Simulation summary

hexagonal Cr2ZnB (P6_3/mmc)
functional: PBEsol
elastic tensor component C33: 272.1 GPa
elastic tensor component C44: 119.5 GPa
ν_H: 0.250
v_L (polycrystal): 6.792 km s⁻¹
polycrystalline shear wave velocity: 3.922 km s⁻¹
θ_D from elastic constants: 580.9 K

cubic LiAu2Sn (Fm-3m)
functional: HSE06
remark: doubtful
Fermi velocity averaged over the Fermi surface: 13.19 10⁵ m/s

trigonal MgScTa (P3m1)
functional: HSE06
E_form: 0.13 eV per atom

cubic NbMn4Cd (F-43m), on the lattice of NbMn4In
functional: HSE06
average DOS within approximately ±0.2 eV of the Fermi level: 0.382 states/eV per atom
spin polarization near the Fermi level: 34.04 %
maximum spin magnetic moment on a single atom: 4.078 μ_B